Calculated properties

Within HSE, the point defect Ge_As (5-fold site) in ordered SrPd₂P₀.₅As₁.₅ (#115) (1-in-12 replacement) is found to have a density of states within about 0.4 eV of the Fermi energy of 0.385 states/eV per atom. Within HSE, the point defect Cd_Pd in SrPdAs (#194) (1-in-8 replacement) is found to have a density of states within about 0.4 eV of the Fermi energy of 0.248 states/eV per atom.